Calculations on a shorted capacitor of polar (Pca21) ZrO2 (111) between Ru(0001) electrodes (6 cation planes thick, hcp Ru strained to fit the film, abrupt single-domain model, polarization counted from cubic fluorite, polarized from bottom to top, with one O vacancy just under cation plane 2 from the bottom (by its place in the cubic fluorite), on a site that is threefold in the bulk, one per 46 Å², neutral cell) with RPBE on r2SCAN+rVV10 geometries (remark: not checked against measurements; includes a local reversal of the film's polarization; the defect may be spread over several sites; includes a slide or shear of the stack) yield a vacancy formation energy (relative to O2 at 0 K, uncorrected) of 4.13 eV.
With LDA on r2SCAN+rVV10 geometries, we obtain for a shorted capacitor of wurtzite Al0.67Sc0.33N (0001) between Si-ended CoSi2(111) electrodes (8 cation planes thick, ordered alloy with zigzag chains of the rarer cation, fluorite-type CoSi2 strained to fit the film, abrupt single-domain model, polarized from bottom to top, with one N vacancy in the outermost layer at the bottom interface, one per 83 Å², neutral cell) (remark: not checked against measurements; an electrode reconstructed) a vacancy formation energy (relative to N2 at 0 K, uncorrected) of 3.05 eV.